Calculated properties

1. tetragonal TbZnSbO in P4/nmm, #129: PBEsol, harmonic phonon ω_max (PBEsol) 530 cm-1, most negative phonon frequency (PBEsol, 0 if no imaginary modes) 0 cm-1, lowest zone-centre optic phonon wavenumber calculated with PBEsol (negative when imaginary) 53 cm-1